Computed values

Compound  Case  Method  Remark  Result
clean (111) surface of copper  reaction Ru(EtCp)2 → C14H17Ru* + H* (by C-H scission; Ru(EtCp)2 = bis(ethylcyclopentadienyl)ruthenium) at a full inhibitor layer of octylphosphonic acid (bound by OctPO3H2 → PC8H18O3* + ½ H2; 5.4 per nm²), less one molecule per cell,, 1.48 nm² slab cell, gas phase at 10 Pa  transition-state theory on optB88-vdW//r2SCAN+rVV10  not checked against measurements; from a constrained structure, not a true saddle; the final products' energy is unknown; the inhibitors move aside, over an unknown barrier; the reference layer relaxed to a lower form; with estimated vibrations  log10 of the net rate per site in s⁻¹ at 150 °C, for this reaction in the absence of competing ones -36.0; log10 of the net rate per site in s⁻¹ at 250 °C, for this reaction in the absence of competing ones -29.2; log10 of the net rate per site in s⁻¹ at 350 °C, for this reaction in the absence of competing ones -24.6
amorphous Ta2O5 with 4.7 OH per nm²  reaction MoCl5 → MoCl4* + Cl* at a full inhibitor layer of (dimethylamino)trimethylsilane (bound by SiMe3(NMe2) + H* → SiC3H9* + C2H7N; 3.9 per nm²), less one molecule per cell,, 1.27 nm² cell, gas at 10 Pa  transition-state theory on rev-vdW-DF2//r2SCAN+rVV10  not checked against measurements; a higher saddle may lie on the way; a product has no bond to the surface, and might desorb; an unconfirmed saddle; one patch of a glass that a learned potential made; the slab has a lower form; with estimated vibrations  decadic logarithm of the reverse reaction rate constant, k in s⁻¹, at 400 °C 3.0
clean (110) surface of tantalum  inhibitor layer of aniline (bound by aniline → C6H6N* + ½ H2), 1.23 nm² supercell  r2SCAN+rVV10  this method missed its lab check on layers' densities and losses  saturation coverage θ$_{sat}$ (filled until no sites remain or further molecules gain over 2.0 eV less than the first) 2.4 molecules per nm²
Ge(100)-(2×1):H with one H per dimer atom  reaction Ge-H* + HfCl4 → Ge-Cl* + HfHCl3, 1.28 nm² supercell  ωB97M-V//r2SCAN+rVV10  not checked against measurements  energy of the adsorbed products relative to the separated reactants 0.42 eV; overall energy change of reaction from isolated reactants to isolated products 1.25 eV; energy of desorption of the volatile product 0.84 eV
bare Mo(110)  MoF6 adsorbed on a full inhibitor layer of butylphosphonic acid (bound by BuPO3H2 → PC4H10O3* + ½ H2; 5.9 per nm²), 1.54 nm² cell  transition-state theory on rev-vdW-DF2//r2SCAN+rVV10  not checked against measurements; each molecule is taken to wait as the bound ion; the adsorbed precursor is ionized, so this holds only at about one per cell; with estimated vibrations  Arrhenius activation energy for molecular desorption (400 °C) 1.15 eV; lg(k$_{des}$/s⁻¹), molecular desorption, T = 250 °C 4.2; lg(k$_{des}$/s⁻¹), molecular desorption, T = 400 °C 6.7; lg(k$_{des}$/s⁻¹), molecular desorption, T = 550 °C 8.2
clean (0001) surface of ruthenium  reaction Ru(EtCp)2 → C14H17Ru* + H* (by C-H scission; Ru(EtCp)2 = bis(ethylcyclopentadienyl)ruthenium) at a full inhibitor layer of butyl(dimethylamino)dimethylsilane (bound by SiMe2(nBu)(NMe2) → SiC8H20N* + ½ H2; 1.9 per nm²), 1.57 nm² supercell  rev-vdW-DF2//r2SCAN+rVV10  not checked against measurements; an unconfirmed saddle; the inhibitors move aside, over an unknown barrier  transition-state energy relative to the separated reactants 0.56 eV; reaction barrier from the adsorbed state 1.21 eV; change in transition-state energy due to the inhibitor (inhibited − uninhibited, most favorable site on each) 2.39 eV
amorphous HfO2 with 6.7 OH per nm²  reaction O-H* + acetone → O-(acetone·H)*, 1.19 nm² cell  HSE06-D3(BJ)//r2SCAN+rVV10  r2SCAN+rVV10 missed its lab check on barriers; a lower path may exist; one patch of a glass that a learned potential made  reaction barrier from the adsorbed state 1.05 eV; transition-state energy relative to the separated reactants -0.03 eV
bare C54-TiSi2(001)  reaction Ru(EtCp)(dmpd) → Ru(EtCp)* + dmpd* (Ru(EtCp)(dmpd) = (2,4-dimethylpentadienyl)(ethylcyclopentadienyl)ruthenium), 1.57 nm² cell  r2SCAN+rVV10  this method missed its lab check on barriers; a higher saddle may lie on the way; the saddle may be that of another motion; the slab has a lower form  transition-state energy relative to the separated reactants -2.16 eV
β-Si$_3$N$_4$(0001) with Si-H and NH surface densities of 6.0 and 6.0 nm⁻²  tricarbonyl(2,3-dimethylbutadiene)ruthenium adsorbed, 1.50 nm² supercell  ωB97M-V//r2SCAN+rVV10  not checked against measurements  energy change on adsorption of the intact molecule (negative if bound) -0.71 eV
bare Ir(111)  reaction Ru(EtCp)2 → Ru(EtCp)* + EtCp* (Ru(EtCp)2 = bis(ethylcyclopentadienyl)ruthenium), 1.02 nm² cell  r2SCAN+rVV10  not checked against measurements  ΔE$_{rxn}$ (separated reactants → adsorbed products, surface annealed) -3.47 eV
Si(100)-(2×1), with one H on each dimer atom, carrying the product of Si-H* + Ru(tmm)(CO)3 → Si-Ru(CO)3(tmm·H)*  reaction Ru(CO)3(tmm·H)* + H2 → Ru(CO)2(tmm·H)(H2)* + CO, 1.18 nm² cell  HSE06-D3(BJ)//r2SCAN+rVV10  not checked against measurements; from a constrained structure, not a true saddle; the precursor's own reaction is doubtful  reaction barrier from the adsorbed state 1.32 eV; transition-state energy relative to the separated reactants 1.27 eV
model SiOCH: methylated a-SiO$_2$, 2.8 Si-CH$_3$ nm⁻², 1.4 OH nm⁻²  reaction O-H* + Ru(EtCp)(dmpd) → O-Ru(dmpd)* + EtCpH (Ru(EtCp)(dmpd) = (2,4-dimethylpentadienyl)(ethylcyclopentadienyl)ruthenium), 1.45 nm² slab cell, gas phase at 10 Pa  transition-state theory on r2SCAN+rVV10  this method missed its lab check on sticking probabilities; one patch of a glass that a learned potential made; the slab may have a lower form  log10(A / s⁻¹) for the reaction from the adsorbed state at 250 °C 12.5; log10 of the rate constant from the adsorbed state in s⁻¹ at 250 °C -4.6
clean (111) surface of platinum  reaction [C4H7O]* + MoCl5 → Cl* + [C4H7O]MoCl4* at a full inhibitor layer of butanal (bound by butanal → C4H7O* + ½ H2; 5.4 per nm²), 1.67 nm² slab cell, gas phase at 10 Pa  transition-state theory on optB88-vdW//r2SCAN+rVV10  not checked against measurements; an unconfirmed saddle; the adsorbed precursor is ionized, so this holds only at about one per cell; the reference layer relaxed to a lower form; with estimated vibrations  log10 of the rate constant from the adsorbed state in s⁻¹ at 400 °C -5.5
amorphous WO3 with 4.1 OH per nm² (a model of tungsten's native oxide)  H2O adsorbed on a full inhibitor layer of ethanol (bound by EtOH + OH* → C2H5O* + H2O; 3.4 per nm²), 1.46 nm² cell  r2SCAN+rVV10  one patch of a glass that a learned potential made  adsorption-induced dipole moment per cell, positive if its positive end points away from the surface -0.02 e Å; ZPE correction to the adsorption energy 0.12 eV; harmonic-limit adsorption entropy at 250 °C, 1 bar -152 J/(mol K)
hydroxylated monoclinic ZrO$_2$ (-111) surface, 4.5 bridging OH/nm², with the reaction product of O-H* + MoOF$_4$ → O-MoOF$_3$* + HF  reaction MoOF3* + H2 → MoHOF2* + HF, 1.33 nm² slab cell, gas phase at 10 Pa  transition-state theory on HSE06-D3(BJ)//r2SCAN+rVV10  not checked against measurements; includes a rearrangement of the surface; the saddle may be that of another motion  Arrhenius activation energy E$_a$ with the adsorbed state as initial state, T = 250 °C 1.18 eV; log10 of the rate constant from the adsorbed state in s⁻¹ at 250 °C 0.9
bare TiC(100)  reaction C4H9S* → C4H8 + SH* at a full inhibitor layer of butanethiol (bound by BuSH → C4H9S* + H*; 2.5 per nm²), 1.21 nm² cell  transition-state theory on optB88-vdW//r2SCAN+rVV10  r2SCAN+rVV10 missed its lab check on layers' densities and losses; the loss may only thin the layer  log10 of the net rate per site in s⁻¹ at 150 °C, for this reaction in the absence of competing ones 0.4; log10 of the net rate per site in s⁻¹ at 250 °C, for this reaction in the absence of competing ones 3.1; log10 of the net rate per site in s⁻¹ at 350 °C, for this reaction in the absence of competing ones 4.9; log10 of the net rate per site in s⁻¹ at 450 °C, for this reaction in the absence of competing ones 6.3